## Bi2Se3(0001)/BaMg2Sb2(0001)
r²SCAN+rVV10 with HSE06 band edges results
band offset VBM(Bi2Se3) − VBM(BaMg2Sb2): -1.22 eV
band offset CBM(Bi2Se3) − CBM(BaMg2Sb2): -2.16 eV

## CaSe(100)/Al4CO4(010)
r²SCAN+rVV10 with HSE06 band edges results
band offset VBM(CaSe) − VBM(Al4CO4): 2.56 eV
band offset CBM(CaSe) − CBM(Al4CO4): 0.197 eV

## BAs(110)/Si(110), coincidence cell 2
r²SCAN+rVV10 with HSE06 band edges results
band offset VBM(BAs) − VBM(Si): 0.636 eV
band offset CBM(BAs) − CBM(Si): 1.27 eV

## rhombohedral Al2O3(01-12)/PtS(101)
r²SCAN+rVV10 with HSE06 band edges results
band offset VBM(Al2O3) − VBM(PtS): -2.56 eV
band offset CBM(Al2O3) − CBM(PtS): 4.07 eV

## Ca2SnO4(101)/rhombohedral BaTiO3(11-20)
r²SCAN+rVV10 with HSE06 band edges results
band offset VBM(Ca2SnO4) − VBM(BaTiO3): -0.632 eV
band offset CBM(Ca2SnO4) − CBM(BaTiO3): 0.177 eV

## NaBr(100)/PbS(100), coincidence cell 2
r²SCAN+rVV10 with HSE06 band edges results
band offset VBM(NaBr) − VBM(PbS): -2.55 eV
band offset CBM(NaBr) − CBM(PbS): 2.34 eV

## Ge3N4(10-10)/CuInS2(101)
r²SCAN+rVV10 with HSE06 band edges results
band offset VBM(Ge3N4) − VBM(CuInS2): -2.01 eV
band offset CBM(Ge3N4) − CBM(CuInS2): 0.626 eV

## ZnIn2Se4(100)/GaAs(110)
r²SCAN+rVV10 with HSE06 band edges results
band offset VBM(ZnIn2Se4) − VBM(GaAs): -0.657 eV
band offset CBM(ZnIn2Se4) − CBM(GaAs): -0.146 eV